With DFT-r2SCAN, we obtain for the recoil ejection of SiHF2 from the surface of HF-modified H-Si(111) (originally one H on each top Si, 1.7 HF/nm² added) (SiHF$_{2}$ recoiling as a unit along the outward normal, bound to the surface by 1 Si–Si bond, its Si initially 0.65 Å below the uppermost atom, 1.15 nm² supercell at 0 K) (remark: Bader's method divides the host's own bonds unreliably) a Bader partial charge on the recoil silicon atom before it is kicked of 2.07 e and a mean Bader charge on the bonded Si neighbors before the kick of 0.13 e.